Calculated properties

Task: estimate the r²SCAN result for Sr3Au2Al9 (Immm).
Answer: electrons per atom (filled shells, Au 5d) 9.6, band centre from the Fermi level (filled shells, Au 5d) -5.60 eV, electrons per atom (filled shells, Al 3p) 2.4 and band centre from the Fermi level (filled shells, Al 3p) -2.88 eV